First-principles data

Task: estimate the r²SCAN result for an In atom (neighbours O at 2.05, 2.13, 2.17, 2.26 and 2.29 Å; nearest metal Zn at 3.09 Å; 4.66 Å from the defect) at an O vacancy (charge +1; the missing O was bonded to 3 In and 1 Ga; nearest metals In at 1.9 Å, In at 2.3 Å, In at 2.5 Å, Ga at 2.8 Å and In at 3.8 Å) in a-InGaZnO (In:Ga:Zn = 3:2:1) (remark: not checked against measurements; a learned potential made the glass; it may ionize in a larger cell; this method's Ga and In couplings were 30 to 70% too small in two measured radicals; the isotropic part lacks core polarization; this form is never the stable one in HSE06).
Answer: isotropic hyperfine constant A_iso of ¹¹⁵In 279 MHz, smallest-magnitude principal value of the ¹¹⁵In hyperfine tensor 275 MHz, ¹¹⁵In hyperfine coupling tensor principal component (intermediate in magnitude) 275 MHz and principal value of A(¹¹⁵In) with the largest magnitude 285 MHz

Q: What does r²SCAN give for an In atom (neighbours O at 2.09, 2.10, 2.13 and 2.22 Å; H at 2.23 Å; nearest metal Ga at 2.76 Å; 1.84 Å from the defect) at an O vacancy holding one H (charge 0; as H on metal; the missing O was bonded to 1 In, 2 Ga and 1 Zn; nearest metals Ga at 1.7 Å, In at 1.8 Å, Ga at 2.1 Å, Zn at 2.6 Å and Zn at 3.6 Å) in amorphous In-Ga-Zn oxide (In:Ga:Zn = 1:2:1) (remark: not checked against measurements; a learned potential made the glass; this method's Ga and In couplings were 30 to 70% too small in two measured radicals; the isotropic part lacks core polarization; this form is never the stable one in HSE06)?
A: The isotropic hyperfine constant A_iso of ¹¹⁵In is 1367 MHz, the smallest-magnitude principal value of the ¹¹⁵In hyperfine tensor is 1300 MHz, the ¹¹⁵In hyperfine coupling tensor principal component (intermediate in magnitude) is 1304 MHz and the principal value of A(¹¹⁵In) with the largest magnitude is 1496 MHz.

Task: estimate the HSE06 on r2SCAN geometries result for an In atom (neighbours O at 2.09, 2.14, 2.20, 2.24, 2.27 and 2.58 Å; nearest metal Ga at 3.14 Å; 4.97 Å from the defect) at an O vacancy holding one H (charge 0; as H on metal; the missing O was bonded to 1 In, 1 Ga and 1 Zn; nearest metals Ga at 2.0 Å, In at 2.0 Å, Zn at 2.1 Å, Zn at 2.8 Å and Ga at 3.0 Å) in amorphous phase of InGaZnO4 (3 K/ps quench) (remark: not checked against measurements; a learned potential made the glass; it may ionize in a larger cell; this method's Ga and In couplings were 30 to 70% too small in two measured radicals; the isotropic part lacks core polarization; this form is never the stable one in HSE06).
Answer: isotropic hyperfine constant A_iso of ¹¹⁵In 120 MHz, smallest-magnitude principal value of the ¹¹⁵In hyperfine tensor 119 MHz, ¹¹⁵In hyperfine coupling tensor principal component (intermediate in magnitude) 119 MHz and principal value of A(¹¹⁵In) with the largest magnitude 122 MHz

Q: What does HSE06 on r2SCAN geometries give for an In atom (neighbours O at 2.10, 2.11, 2.13, 2.15, 2.26 and 2.29 Å; nearest metal Zn at 2.81 Å; 4.74 Å from the defect) at an O vacancy (charge +1; the missing O was bonded to 1 In, 1 Ga and 2 Zn; nearest metals Zn at 1.9 Å, Zn at 1.9 Å, Ga at 2.0 Å, In at 2.4 Å and In at 3.3 Å) in a-InGaZnO (In:Ga:Zn = 2:3:1) (remark: not checked against measurements; a learned potential made the glass; the structure isn't a minimum in HSE06; this method's Ga and In couplings were 30 to 70% too small in two measured radicals; the isotropic part lacks core polarization; this form is never the stable one in HSE06)?
A: The isotropic hyperfine constant A_iso of ¹¹⁵In is 52.9 MHz, the smallest-magnitude principal value of the ¹¹⁵In hyperfine tensor is 50.8 MHz, the ¹¹⁵In hyperfine coupling tensor principal component (intermediate in magnitude) is 51.0 MHz and the principal value of A(¹¹⁵In) with the largest magnitude is 56.9 MHz.

Q: What does LAK on r2SCAN geometries give for an In atom (neighbours O at 2.08, 2.11, 2.14, 2.16 and 2.27 Å; nearest metal Ga at 3.04 Å; 2.88 Å from the defect) at interstitial H (charge 0; as H on metal; nearest metals Zn at 1.7 Å, Zn at 2.0 Å, In at 2.9 Å, In at 3.0 Å and In at 3.2 Å) in a-InGaZnO (In:Ga:Zn = 3:1:1) (remark: a learned potential made the glass; the structure isn't a minimum in HSE06; the isotropic part lacks core polarization; this form is never the stable one in HSE06)?
A: The isotropic hyperfine constant A_iso of ¹¹⁵In is -53.5 MHz, the smallest-magnitude principal value of the ¹¹⁵In hyperfine tensor is -51.9 MHz, the ¹¹⁵In hyperfine coupling tensor principal component (intermediate in magnitude) is -52.7 MHz and the principal value of A(¹¹⁵In) with the largest magnitude is -55.9 MHz.

Task: estimate the LAK on r2SCAN geometries result for an In atom (neighbours O at 2.10, 2.12, 2.15, 2.17, 2.25 and 2.32 Å; nearest metal Ga at 2.91 Å; 5.04 Å from the defect) at an O vacancy (charge +1; the missing O was bonded to 1 In, 1 Ga and 1 Zn; nearest metals Zn at 1.7 Å, Ga at 1.9 Å, In at 2.6 Å, Ga at 3.0 Å and Ga at 3.0 Å) in a-InGaZnO (In:Ga:Zn = 1:3:2) (remark: not checked against measurements; a learned potential made the glass; the isotropic part lacks core polarization; this form is never the stable one in HSE06).
Answer: isotropic hyperfine constant A_iso of ¹¹⁵In 60.2 MHz, smallest-magnitude principal value of the ¹¹⁵In hyperfine tensor 57.7 MHz, ¹¹⁵In hyperfine coupling tensor principal component (intermediate in magnitude) 57.9 MHz and principal value of A(¹¹⁵In) with the largest magnitude 65.1 MHz

Q: What does HSE06 on r2SCAN geometries give for the metal with the most spin at an O vacancy (charge +1) in a-InGaZnO (In:Ga:Zn = 2:1:2) (remark: not checked against measurements; a learned potential made the glass; this method's Ga and In couplings were 30 to 70% too small in two measured radicals; the isotropic part lacks core polarization; such forms are almost never the stable ones; most sites may ionize in a larger cell)?
A: The isotropic ¹¹⁵In hyperfine coupling (mean over 7 sites where that is In) is 3481 MHz, the minimum isotropic ¹¹⁵In hyperfine coupling constant among 7 sites where that atom is In is 1999 MHz, the ¹¹⁵In contact hyperfine constant (max over sites where that atom is In, N = 7) is 5157 MHz and the scatter (1σ) of the isotropic ¹¹⁵In hyperfine coupling (over 7 sites where that is In) is 1043 MHz.

Q: What does r²SCAN give for an In atom (neighbours O at 2.11, 2.12, 2.13, 2.25 and 2.25 Å; nearest metal Ga at 3.25 Å; 4.98 Å from the defect) at an O vacancy (charge +1; the missing O was bonded to 4 Zn; nearest metals Zn at 1.9 Å, Zn at 1.9 Å, Zn at 2.7 Å, Zn at 2.7 Å and Zn at 3.4 Å) in a-InGaZnO (In:Ga:Zn = 1:1:4) (remark: not checked against measurements; a learned potential made the glass; it may ionize in a larger cell; this method's Ga and In couplings were 30 to 70% too small in two measured radicals; the isotropic part lacks core polarization; this form is never the stable one in HSE06)?
A: The isotropic hyperfine constant A_iso of ¹¹⁵In is 98.0 MHz, the smallest-magnitude principal value of the ¹¹⁵In hyperfine tensor is 97.0 MHz, the ¹¹⁵In hyperfine coupling tensor principal component (intermediate in magnitude) is 97.0 MHz and the principal value of A(¹¹⁵In) with the largest magnitude is 102 MHz.

Q: What does LAK on r2SCAN geometries give for an In atom (neighbours O at 2.04, 2.06, 2.12, 2.19 and 2.32 Å; nearest metal In at 3.26 Å; 6.12 Å from the defect) at an O vacancy holding one H (charge 0; as H on metal; the missing O was bonded to 2 In and 2 Ga; nearest metals Ga at 2.0 Å, In at 2.3 Å, Ga at 2.4 Å, In at 2.4 Å and Ga at 3.4 Å) in a-InGaO (In:Ga = 3:1) (remark: not checked against measurements; a learned potential made the glass; it may ionize in a larger cell; the isotropic part lacks core polarization; this form is never the stable one in HSE06)?
A: The isotropic hyperfine constant A_iso of ¹¹⁵In is 101 MHz, the smallest-magnitude principal value of the ¹¹⁵In hyperfine tensor is 97.0 MHz, the ¹¹⁵In hyperfine coupling tensor principal component (intermediate in magnitude) is 98.0 MHz and the principal value of A(¹¹⁵In) with the largest magnitude is 107 MHz.

Task: estimate the HSE06 on r2SCAN geometries result for an In atom (neighbours O at 2.08, 2.10, 2.12, 2.17 and 2.18 Å; nearest metal In at 3.09 Å; 4.69 Å from the defect) at an O vacancy (charge +1; the missing O was bonded to 4 Zn; nearest metals Zn at 1.8 Å, Zn at 1.8 Å, Zn at 1.9 Å, Zn at 2.1 Å and Ga at 3.4 Å) in a-InGaZnO (In:Ga:Zn = 5:1:6) (remark: not checked against measurements; a learned potential made the glass; it may ionize in a larger cell; this method's Ga and In couplings were 30 to 70% too small in two measured radicals; the isotropic part lacks core polarization; this form is never the stable one in HSE06).
Answer: isotropic hyperfine constant A_iso of ¹¹⁵In 108 MHz, smallest-magnitude principal value of the ¹¹⁵In hyperfine tensor 105 MHz, ¹¹⁵In hyperfine coupling tensor principal component (intermediate in magnitude) 105 MHz and principal value of A(¹¹⁵In) with the largest magnitude 115 MHz

Task: estimate the r²SCAN result for an In atom (neighbours O at 2.09, 2.14, 2.15, 2.17, 2.21 and 2.27 Å; nearest metal Ga at 3.00 Å; 5.32 Å from the defect) at an O vacancy holding one H (charge 0; as H on metal; the missing O was bonded to 2 Ga and 1 Zn; nearest metals Ga at 1.8 Å, Ga at 2.0 Å, Zn at 2.1 Å, Ga at 2.9 Å and Ga at 3.6 Å) in a-InGaZnO (In:Ga:Zn = 1:4:1) (remark: not checked against measurements; a learned potential made the glass; it may ionize in a larger cell; this method's Ga and In couplings were 30 to 70% too small in two measured radicals; the isotropic part lacks core polarization; this form is never the stable one in HSE06).
Answer: isotropic hyperfine constant A_iso of ¹¹⁵In 146 MHz, smallest-magnitude principal value of the ¹¹⁵In hyperfine tensor 145 MHz, ¹¹⁵In hyperfine coupling tensor principal component (intermediate in magnitude) 145 MHz and principal value of A(¹¹⁵In) with the largest magnitude 150 MHz

Q: What does r²SCAN give for an In atom (neighbours O at 2.10, 2.15, 2.16, 2.20, 2.25 and 2.46 Å; nearest metal In at 3.13 Å; 5.1 Å from the defect) at an O vacancy (charge +1; the missing O was bonded to 2 In and 1 Ga; nearest metals In at 1.8 Å, In at 2.1 Å, Ga at 2.6 Å, Ga at 3.2 Å and Ga at 3.4 Å) in a-InGaO (In:Ga = 2:1) (remark: not checked against measurements; a learned potential made the glass; this method's Ga and In couplings were 30 to 70% too small in two measured radicals; the isotropic part lacks core polarization; this form is never the stable one in HSE06)?
A: The isotropic hyperfine constant A_iso of ¹¹⁵In is 141 MHz, the smallest-magnitude principal value of the ¹¹⁵In hyperfine tensor is 137 MHz, the ¹¹⁵In hyperfine coupling tensor principal component (intermediate in magnitude) is 137 MHz and the principal value of A(¹¹⁵In) with the largest magnitude is 149 MHz.

Q: What does LAK on r2SCAN geometries give for an In atom (neighbours O at 2.05, 2.08, 2.11, 2.17 and 2.26 Å; nearest metal Zn at 3.23 Å; 4.68 Å from the defect) at an O vacancy (charge +1; the missing O was bonded to 1 In, 1 Ga and 1 Zn; nearest metals Ga at 1.6 Å, Zn at 1.7 Å, In at 2.3 Å, Zn at 3.4 Å and In at 3.5 Å) in a-InGaZnO (In:Ga:Zn = 5:1:3) (remark: not checked against measurements; a learned potential made the glass; it may ionize in a larger cell; the isotropic part lacks core polarization; this form is never the stable one in HSE06)?
A: The isotropic hyperfine constant A_iso of ¹¹⁵In is 90.0 MHz, the smallest-magnitude principal value of the ¹¹⁵In hyperfine tensor is 85.0 MHz, the ¹¹⁵In hyperfine coupling tensor principal component (intermediate in magnitude) is 85.0 MHz and the principal value of A(¹¹⁵In) with the largest magnitude is 99.0 MHz.

Q: What does HSE06 on r2SCAN geometries give for an In atom (neighbours O at 2.12, 2.14, 2.22, 2.28 and 2.32 Å; nearest metal Zn at 2.93 Å; 2.12 Å from the defect) with the most spin in its sphere at an O vacancy (charge +1; the missing O was bonded to 2 In and 2 Zn; nearest metals Zn at 2.0 Å, In at 2.1 Å, In at 2.3 Å, Zn at 2.5 Å and In at 3.2 Å) in a-InGaZnO (In:Ga:Zn = 1:1:2) (remark: not checked against measurements; a learned potential made the glass; this method's Ga and In couplings were 30 to 70% too small in two measured radicals; the isotropic part lacks core polarization; this form is never the stable one in HSE06)?
A: The isotropic hyperfine constant A_iso of ¹¹⁵In is 1875 MHz, the smallest-magnitude principal value of the ¹¹⁵In hyperfine tensor is 1828 MHz, the ¹¹⁵In hyperfine coupling tensor principal component (intermediate in magnitude) is 1828 MHz and the principal value of A(¹¹⁵In) with the largest magnitude is 1969 MHz.

Task: estimate the LAK on r2SCAN geometries result for an In atom (neighbours O at 2.05, 2.07, 2.10, 2.10 and 2.34 Å; nearest metal Ga at 3.12 Å; 5.44 Å from the defect) at an O vacancy (charge +1; the missing O was bonded to 3 In and 1 Zn; nearest metals Zn at 1.9 Å, In at 2.0 Å, In at 2.4 Å, In at 2.7 Å and Zn at 3.5 Å) in a-InGaZnO (In:Ga:Zn = 2:1:1) (remark: not checked against measurements; a learned potential made the glass; the isotropic part lacks core polarization; this form is never the stable one in HSE06).
Answer: isotropic hyperfine constant A_iso of ¹¹⁵In 41.7 MHz, smallest-magnitude principal value of the ¹¹⁵In hyperfine tensor 39.9 MHz, ¹¹⁵In hyperfine coupling tensor principal component (intermediate in magnitude) 40.2 MHz and principal value of A(¹¹⁵In) with the largest magnitude 45.0 MHz

Task: estimate the r²SCAN result for an In atom (neighbours O at 2.15, 2.18, 2.19, 2.23, 2.29 and 2.45 Å; nearest metal Zn at 3.09 Å; 4.93 Å from the defect) at an O vacancy (charge +1; the missing O was bonded to 3 In; nearest metals In at 1.8 Å, In at 2.0 Å, In at 2.2 Å, In at 3.6 Å and In at 3.6 Å) in amorphous In-Zn oxide (In:Zn = 5:1) (remark: not checked against measurements; a learned potential made the glass; this method's Ga and In couplings were 30 to 70% too small in two measured radicals; the isotropic part lacks core polarization; this form is never the stable one in HSE06).
Answer: isotropic hyperfine constant A_iso of ¹¹⁵In 29.9 MHz, smallest-magnitude principal value of the ¹¹⁵In hyperfine tensor 28.3 MHz, ¹¹⁵In hyperfine coupling tensor principal component (intermediate in magnitude) 28.5 MHz and principal value of A(¹¹⁵In) with the largest magnitude 33.0 MHz

Task: estimate the r²SCAN result for an In atom (neighbours O at 2.07, 2.10, 2.16, 2.21, 2.41 and 2.47 Å; nearest metal Ga at 2.88 Å; 4.02 Å from the defect) at an O vacancy (charge +1; the missing O was bonded to 1 In and 2 Ga; nearest metals Ga at 1.7 Å, In at 2.1 Å, Ga at 2.5 Å, In at 3.1 Å and Ga at 3.6 Å) in a-InGaO (In:Ga = 1:2) (remark: not checked against measurements; a learned potential made the glass; this method's Ga and In couplings were 30 to 70% too small in two measured radicals; the isotropic part lacks core polarization; this form is never the stable one in HSE06).
Answer: isotropic hyperfine constant A_iso of ¹¹⁵In 122 MHz, smallest-magnitude principal value of the ¹¹⁵In hyperfine tensor 120 MHz, ¹¹⁵In hyperfine coupling tensor principal component (intermediate in magnitude) 120 MHz and principal value of A(¹¹⁵In) with the largest magnitude 125 MHz

Task: estimate the LAK on r2SCAN geometries result for an In atom (neighbours O at 2.14, 2.17, 2.17, 2.21 and 2.26 Å; nearest metal Zn at 3.14 Å; 2.0 Å from the defect) with the most spin in its sphere at an O vacancy (charge +1; the missing O was bonded to 2 In and 2 Zn; nearest metals In at 2.0 Å, Zn at 2.4 Å, In at 2.5 Å, Zn at 2.7 Å and Zn at 2.8 Å) in a-InZnO (In:Zn = 1:3) (remark: not checked against measurements; a learned potential made the glass; it may ionize in a larger cell; the isotropic part lacks core polarization; this form is never the stable one in HSE06).
Answer: isotropic hyperfine constant A_iso of ¹¹⁵In 1987 MHz, smallest-magnitude principal value of the ¹¹⁵In hyperfine tensor 1923 MHz, ¹¹⁵In hyperfine coupling tensor principal component (intermediate in magnitude) 1927 MHz and principal value of A(¹¹⁵In) with the largest magnitude 2112 MHz

Task: estimate the HSE06 on r2SCAN geometries result for an In atom (neighbours O at 2.08, 2.14, 2.14, 2.16 and 2.19 Å; nearest metal Zn at 3.17 Å; 5.1 Å from the defect) at an O vacancy (charge +1; the missing O was bonded to 1 In, 1 Ga and 2 Zn; nearest metals Ga at 1.9 Å, Zn at 2.0 Å, Zn at 2.3 Å, In at 2.8 Å and Ga at 3.5 Å) in a-InGaZnO (In:Ga:Zn = 1:3:6) (remark: not checked against measurements; a learned potential made the glass; this method's Ga and In couplings were 30 to 70% too small in two measured radicals; the isotropic part lacks core polarization; this form is never the stable one in HSE06).
Answer: isotropic hyperfine constant A_iso of ¹¹⁵In 80.7 MHz, smallest-magnitude principal value of the ¹¹⁵In hyperfine tensor 78.7 MHz, ¹¹⁵In hyperfine coupling tensor principal component (intermediate in magnitude) 78.7 MHz and principal value of A(¹¹⁵In) with the largest magnitude 84.7 MHz

Task: estimate the r²SCAN result for an In atom (neighbours O at 2.08, 2.08, 2.14, 2.18 and 2.30 Å; H at 2.44 Å; nearest metal In at 3.05 Å; 2.44 Å from the defect) at interstitial H (charge 0; as H on metal; nearest metals Zn at 1.9 Å, In at 2.1 Å, In at 2.4 Å, Zn at 2.8 Å and In at 3.3 Å) in amorphous In-Ga-Zn oxide (In:Ga:Zn = 3:1:2) (remark: a learned potential made the glass; the structure isn't a minimum in HSE06; this method's Ga and In couplings were 30 to 70% too small in two measured radicals; the isotropic part lacks core polarization; this form is never the stable one in HSE06).
Answer: isotropic hyperfine constant A_iso of ¹¹⁵In -88.0 MHz, smallest-magnitude principal value of the ¹¹⁵In hyperfine tensor -81.0 MHz, ¹¹⁵In hyperfine coupling tensor principal component (intermediate in magnitude) -90.0 MHz and principal value of A(¹¹⁵In) with the largest magnitude -92.0 MHz

Q: What does r²SCAN give for an In atom (neighbours O at 2.13, 2.14, 2.18 and 2.20 Å; nearest metal Zn at 3.16 Å; 2.08 Å from the defect) with the most spin in its sphere at an O vacancy (charge +1; the missing O was bonded to 2 In and 2 Zn; nearest metals Zn at 2.0 Å, In at 2.1 Å, In at 2.4 Å, Zn at 2.8 Å and In at 3.4 Å) in a-InGaZnO (In:Ga:Zn = 2:1:3) (remark: not checked against measurements; a learned potential made the glass; it may ionize in a larger cell; this method's Ga and In couplings were 30 to 70% too small in two measured radicals; the isotropic part lacks core polarization; this form is never the stable one in HSE06)?
A: The isotropic hyperfine constant A_iso of ¹¹⁵In is 3833 MHz, the smallest-magnitude principal value of the ¹¹⁵In hyperfine tensor is 3774 MHz, the ¹¹⁵In hyperfine coupling tensor principal component (intermediate in magnitude) is 3776 MHz and the principal value of A(¹¹⁵In) with the largest magnitude is 3950 MHz.

Task: estimate the r²SCAN result for an In atom (neighbours O at 2.11, 2.12, 2.14, 2.19, 2.24 and 2.38 Å; nearest metal In at 3.13 Å; 4.39 Å from the defect) at an O vacancy holding one H (charge 0; as H on metal; the missing O was bonded to 3 In and 1 Zn; nearest metals In at 1.9 Å, Ga at 1.9 Å, In at 2.5 Å, In at 3.0 Å and Zn at 3.0 Å) in a-InGaZnO (In:Ga:Zn = 4:1:1) (remark: not checked against measurements; a learned potential made the glass; the structure isn't a minimum in HSE06; it may ionize in a larger cell; this method's Ga and In couplings were 30 to 70% too small in two measured radicals; the isotropic part lacks core polarization; this form is never the stable one in HSE06).
Answer: isotropic hyperfine constant A_iso of ¹¹⁵In 37.8 MHz, smallest-magnitude principal value of the ¹¹⁵In hyperfine tensor 37.1 MHz, ¹¹⁵In hyperfine coupling tensor principal component (intermediate in magnitude) 37.4 MHz and principal value of A(¹¹⁵In) with the largest magnitude 39.0 MHz

Q: What does LAK on r2SCAN geometries give for an In atom (neighbours O at 2.04, 2.06, 2.07, 2.21 and 2.23 Å; nearest metal In at 3.08 Å; 4.57 Å from the defect) at an O vacancy (charge +1; the missing O was bonded to 3 In; nearest metals In at 1.7 Å, In at 2.2 Å, In at 2.3 Å, In at 3.2 Å and In at 3.6 Å) in a-InGaZnO (In:Ga:Zn = 10:1:1) (remark: not checked against measurements; a learned potential made the glass; the isotropic part lacks core polarization; this form is never the stable one in HSE06)?
A: The isotropic hyperfine constant A_iso of ¹¹⁵In is 42.8 MHz, the smallest-magnitude principal value of the ¹¹⁵In hyperfine tensor is 39.0 MHz, the ¹¹⁵In hyperfine coupling tensor principal component (intermediate in magnitude) is 39.5 MHz and the principal value of A(¹¹⁵In) with the largest magnitude is 49.9 MHz.

Task: estimate the HSE06 on r2SCAN geometries result for an In atom (neighbours O at 2.10, 2.11, 2.13, 2.32 and 2.53 Å; nearest metal Zn at 3.10 Å; 2.11 Å from the defect) at an O vacancy (charge +1; the missing O was bonded to 1 In and 2 Zn; nearest metals Zn at 1.7 Å, Zn at 1.9 Å, In at 2.1 Å, Zn at 3.4 Å and Zn at 3.5 Å) in a-InZnO (In:Zn = 1:1) (remark: not checked against measurements; a learned potential made the glass; this method's Ga and In couplings were 30 to 70% too small in two measured radicals; the isotropic part lacks core polarization; this form is never the stable one in HSE06).
Answer: isotropic hyperfine constant A_iso of ¹¹⁵In 414 MHz, smallest-magnitude principal value of the ¹¹⁵In hyperfine tensor 383 MHz, ¹¹⁵In hyperfine coupling tensor principal component (intermediate in magnitude) 384 MHz and principal value of A(¹¹⁵In) with the largest magnitude 475 MHz

Task: estimate the r²SCAN result for an In atom (neighbours O at 2.14, 2.15, 2.16, 2.17, 2.21 and 2.27 Å; nearest metal Zn at 3.20 Å; 4.55 Å from the defect) at an O vacancy (charge +1; the missing O was bonded to 2 In and 2 Zn; nearest metals In at 1.9 Å, Zn at 2.2 Å, In at 2.3 Å, Zn at 2.6 Å and In at 3.4 Å) in a-InGaZnO (In:Ga:Zn = 4:2:3) (remark: not checked against measurements; a learned potential made the glass; this method's Ga and In couplings were 30 to 70% too small in two measured radicals; the isotropic part lacks core polarization; this form is never the stable one in HSE06).
Answer: isotropic hyperfine constant A_iso of ¹¹⁵In 42.2 MHz, smallest-magnitude principal value of the ¹¹⁵In hyperfine tensor 40.0 MHz, ¹¹⁵In hyperfine coupling tensor principal component (intermediate in magnitude) 40.3 MHz and principal value of A(¹¹⁵In) with the largest magnitude 46.2 MHz